Q: What does r²SCAN on r²SCAN+rVV10 geometries give for a surface W atom (bonded to 10 W, and to 2 C and Ru of the adsorbate; 0.1 Å above the adsorbate-free surface's top heavy atom) beside intact adsorbed Ru(EtCp)2 on uncovered (110) face of tungsten (coverage = 0.88/nm2) (remark: partly dissociated, with a bond stretched by over 18%)?
A: The Bader effective charge of tungsten in the ground state is 0.42 e and the Bader charge on core-ionised W, counting the hole's positive charge is -0.17 e.